When the (110) Al2GeS surface (space group I-42d) (9.9-Å-thick slab) is calculated with hybrid DFT (HSE06) (remark: doubtful: it includes the strain energy of another functional's geometry), the surface energy is 0.71 J/m2.

When a (11-20) thin film of Ti2GaN (thickness: approx. 9 Å, indexing: ordered cell) is calculated with DFT (LDA), the density of states within about 0.2 eV of the Fermi level is 0.606 states/eV per atom.

When the (11-20) BaPd2Ga surface (space group R-3m) (6.6-Å-thick slab) is calculated with r2SCAN+SOC, the calculated band gap is 0.00 eV.

When the (11-20) Ta2NbCN2 surface (space group P3m1) (7.4-Å-thick slab) is calculated with hybrid DFT (HSE06), the work function is 4.43 eV.

We ran SevenNet-0 (machine-learned potential) on an arsenic dopant on a cobalt site in B2 cobalt aluminide (1 out of 16) and found that its substitution energy is 1.94 eV.

We ran hybrid DFT (HSE06) on Ti substituting for Ta in TaW2Mo3 (space group P4/mmm) (1 in 4) and found that its density of states within about 0.4 eV of the Fermi level is 0.393 states/eV per atom.

We ran DFT (r2SCAN) on the (110) surface of Ca2PdAu (space group Fm-3m) (7.5 Å film) and found that its mean distance to the nearest neighbour is 2.998 Å, its distance between the film's outermost nuclei is 5.104 Å and its shortest distance between two atoms is 2.888 Å.

When a nitrogen dopant on a carbon site in Si7C (space group I-42m) (1 out of 8) is calculated with DFT (LDA) (remark: doubtful: it includes the strain energy of another functional's geometry), the substitution energy is -0.85 eV.

When a silicon dopant on a germanium site (9-fold site) in LaRh6Ge4 (space group P-6m2) (with 12.5% silicon) is calculated with hybrid DFT (HSE06), the density of states within about 0.4 eV of the Fermi level is 0.273 states/eV per atom.

We ran HISS on a (11-20) thin film of Y2PtAs2 (thickness: approx. 8 Å, indexing: ordered cell) (remark: doubtful: this k-mesh is coarse for a metal) and found that its ionization energy is 4.09 eV.

We ran hybrid DFT (HSE06) on a neutral silver-on-palladium antisite defect (site 1 of 4) in ScPd9Ag2 (space group P4/mmm) (24-atom supercell, elemental reference states) (remark: doubtful: it includes the strain energy of another functional's geometry) and found that its defect formation energy is 0.60 eV.

When a free-standing 2D crystal of ZrPt4S5Se5 (space group Cm) (N = 2 layers) is calculated with r2SCAN+D3(BJ)-ATM, the cleavage energy is 0.29 J/m2.

We ran DFT (r2SCAN) on the (100) GaAl2P2Sb surface (space group I-4m2) (8.0-Å-thick slab) and found that its electron affinity is 4.13 eV.

We ran optB88-vdW on Nb5Te4 (space group I4/m) and found that its density of states within about 0.4 eV of the Fermi level is 0.624 states/eV per atom.

When LaRhPdSi2 (space group I-4m2) is calculated with TM, the density of states within about 0.4 eV of the Fermi level is 0.725 states/eV per atom.

We ran rVV10 on Cr2PdTe6 (space group P-31m) and found that its elastic constant C13 is 29.70 GPa, its elastic constant C33 is 45.11 GPa, its elastic constant C44 is 15.74 GPa, its largest spin moment on one atom is 2.783 μB and its Poisson's ratio (Hill average) is 0.327.